* Nb3S4 in P-3m1, sheet, 1 layer: LDA DOS within ~0.2 eV of EF 0.288 states/eV per atom